DFT results

5-atom palladium cluster supported on bare β-Mo2N(001), unreacted with the surface
functional: DFT-PBEsol
remark: the same calculation in r2SCAN+rVV10 missed its lab check
energy of the heaped or upright form less the flat-lying form: 2.00 eV

3-atom ruthenium nucleus on the clean TiN(100) surface, unreacted with the surface
functional: RPBE
remark: the same calculation in r2SCAN+rVV10 missed its lab check
energy of the heaped or upright form less the flat-lying form: 0.49 eV

Ir_4/ZnO(10-10) (wurtzite, bare surface), unreacted with the surface
functional: r2SCAN+rVV10
remark: this method missed its lab check; rests on an intact structure that is metastable against reacting with the surface; the flat form isn't level
energy of the heaped or upright form less the flat-lying form: 0.29 eV

Pd4 cluster on Ru(0001), unreacted with the surface
functional: RPBE
remark: the same calculation in r2SCAN+rVV10 missed its lab check; a larger cell may hold a lower, longer shape
energy of the heaped or upright form less the flat-lying form: 1.31 eV

Al4 cluster on defective freestanding 1L-MoS2, with 1 of every 16 top-face S atoms missing, unreacted with the surface
functional: HSE06+D3(BJ)//r2SCAN+rVV10
remark: the same calculation in r2SCAN+rVV10 missed its lab check; the flat form isn't level
energy of the heaped or upright form less the flat-lying form: -0.44 eV

Au4 cluster on Co(0001), unreacted with the surface
functional: r2SCAN+rVV10
remark: this method missed its lab check; a larger cell may hold a lower, longer shape
energy of the heaped or upright form less the flat-lying form: 0.68 eV

3-atom silver nucleus on the clean GaAs(110) surface, unreacted with the surface
functional: rev-vdW-DF2
remark: the same calculation in r2SCAN+rVV10 missed its lab check; the program warned about an electronic state
energy of the heaped or upright form less the flat-lying form: 1.06 eV

cluster of 6 Mo atoms on a single layer of 1T-SnS2, unreacted with the surface
functional: DFT-PBEsol
remark: the same calculation in r2SCAN+rVV10 missed its lab check; rests on an intact structure that is metastable against reacting with the surface; the program warned about an electronic state; the flat form isn't level
energy of the heaped or upright form less the flat-lying form: -1.81 eV

4-atom copper nucleus on the clean α-MoO3(010) surface, unreacted with the surface
functional: DFT-PBEsol
remark: the same calculation in r2SCAN+rVV10 missed its lab check; may include a change of the surface itself
energy of the heaped or upright form less the flat-lying form: -0.87 eV

Cu_2 cluster on α-cristobalite SiO2(101) (4.9 Si-H/nm²), unreacted with the surface
functional: r2SCAN+rVV10
remark: this method missed its lab check
energy of the heaped or upright form less the flat-lying form: 0.24 eV

4-atom silver nucleus on the clean AlN(10-10) surface, unreacted with the surface
functional: DFT-PBEsol
remark: the same calculation in r2SCAN+rVV10 missed its lab check
energy of the heaped or upright form less the flat-lying form: 0.53 eV

4-atom nickel nucleus on the clean α-Al2O3(0001) surface, unreacted with the surface
functional: DFT-PBEsol
remark: the same calculation in r2SCAN+rVV10 missed its lab check; the flat form isn't level
energy of the heaped or upright form less the flat-lying form: 0.35 eV

cluster of 3 Co atoms on graphene, unreacted with the surface
functional: rev-vdW-DF2
remark: the same calculation in r2SCAN+rVV10 missed its lab check
energy of the heaped or upright form less the flat-lying form: -0.67 eV

6-atom titanium nucleus on the clean GaN(10-10) surface, unreacted with the surface
functional: HSE06+D3(BJ)//r2SCAN+rVV10
remark: the same calculation in r2SCAN+rVV10 missed its lab check; a larger cell may hold a lower, longer shape; rests on an intact structure that is metastable against reacting with the surface
energy of the heaped or upright form less the flat-lying form: -0.47 eV

Rh_5 on one layer of hexagonal BN (h-BN), unreacted with the surface
functional: r2SCAN+rVV10
remark: this method missed its lab check
energy of the heaped or upright form less the flat-lying form: -1.79 eV

a 5-atom Ni cluster on Mo(110), unreacted with the surface
functional: RPBE
remark: the same calculation in r2SCAN+rVV10 missed its lab check
energy of the heaped or upright form less the flat-lying form: 1.02 eV

Ni_2 on θ-TaN(0001) terminated by 1 ML NH at the next N sites, unreacted with the surface
functional: r2SCAN+rVV10
remark: this method missed its lab check; rests on an intact structure that is metastable against reacting with the surface; the slab's magnetism may be an artefact; an idealized termination
energy of the heaped or upright form less the flat-lying form: -0.01 eV

a 5-atom Nb cluster on monolayer WSe2, unreacted with the surface
functional: r2SCAN+rVV10
remark: this method missed its lab check; the program warned about an electronic state
energy of the heaped or upright form less the flat-lying form: -1.65 eV

5-atom gold nucleus on the clean MgO(100) surface, unreacted with the surface
functional: r2SCAN+rVV10
remark: this method missed its lab check; the program warned about an electronic state; the flat form isn't level
energy of the heaped or upright form less the flat-lying form: -0.21 eV

a 2-atom Pt cluster on Ir(111), unreacted with the surface
functional: r2SCAN+rVV10
remark: this method missed its lab check
energy of the heaped or upright form less the flat-lying form: 2.64 eV

a 5-atom Ni cluster on bare monoclinic HfO2(-111), unreacted with the surface
functional: r2SCAN+rVV10
remark: this method missed its lab check; the program warned about an electronic state
energy of the heaped or upright form less the flat-lying form: -0.34 eV

a 5-atom Mo cluster on Ag(111), unreacted with the surface
functional: RPBE
remark: the same calculation in r2SCAN+rVV10 missed its lab check; rests on an intact structure that is metastable against reacting with the surface
energy of the heaped or upright form less the flat-lying form: -0.95 eV

Pt_6 on bare β-Mo2N-type tetragonal W2N(001), unreacted with the surface
functional: DFT-PBEsol
remark: the same calculation in r2SCAN+rVV10 missed its lab check; rests on an intact structure that is metastable against reacting with the surface; the surface is metastable, as it has a lower form
energy of the heaped or upright form less the flat-lying form: 2.33 eV

cluster of 6 Au atoms on adsorbate-free Si(100) in the p(2×2) buckled-dimer reconstruction, unreacted with the surface
functional: DFT-PBEsol
remark: the same calculation in r2SCAN+rVV10 missed its lab check; a larger cell may hold a lower, longer shape; rests on an intact structure that is metastable against reacting with the surface
energy of the heaped or upright form less the flat-lying form: 1.06 eV

cluster of 5 Cu atoms on Cu(100), unreacted with the surface
functional: RPBE
remark: the same calculation in r2SCAN+rVV10 missed its lab check; a larger cell may hold a lower, longer shape
energy of the heaped or upright form less the flat-lying form: 0.40 eV

monolayer WS2 with an adsorbed Ru_3 cluster, unreacted with the surface
functional: rev-vdW-DF2
remark: the same calculation in r2SCAN+rVV10 missed its lab check
energy of the heaped or upright form less the flat-lying form: 0.38 eV

Ru_5 cluster on the bare WC(0001) surface with W as the outermost layer, unreacted with the surface
functional: RPBE
remark: the same calculation in r2SCAN+rVV10 missed its lab check
energy of the heaped or upright form less the flat-lying form: 2.57 eV

a 6-atom Au cluster on W(110), unreacted with the surface
functional: RPBE
remark: the same calculation in r2SCAN+rVV10 missed its lab check; a larger cell may hold a lower, longer shape
energy of the heaped or upright form less the flat-lying form: 0.53 eV

a 2-atom Ir cluster on Rh(111), unreacted with the surface
functional: DFT-PBEsol
remark: the same calculation in r2SCAN+rVV10 missed its lab check
energy of the heaped or upright form less the flat-lying form: 2.20 eV

6-atom ruthenium cluster supported on bare β-Si3N4(0001), unreacted with the surface
functional: HSE06+D3(BJ)//r2SCAN+rVV10
remark: the same calculation in r2SCAN+rVV10 missed its lab check; the program warned about an electronic state; the surface is metastable, as it has a lower form
energy of the heaped or upright form less the flat-lying form: 1.90 eV

6-atom Mo cluster on bare Si0.5Ge0.5(100), with buckled dimers (p(2×2)), unreacted with the surface
functional: HSE06+D3(BJ)//r2SCAN+rVV10
remark: the same calculation in r2SCAN+rVV10 missed its lab check; may include a change of the surface itself; an atom lies within the surface; a larger cell may hold a lower, longer shape; rests on an intact structure that is metastable against reacting with the surface; the program warned about an electronic state; the flat form isn't level
energy of the heaped or upright form less the flat-lying form: -1.77 eV

monolayer MoSe2 with an adsorbed Mo_5 cluster, unreacted with the surface
functional: r2SCAN+rVV10
remark: this method missed its lab check; the flat form isn't level
energy of the heaped or upright form less the flat-lying form: -1.65 eV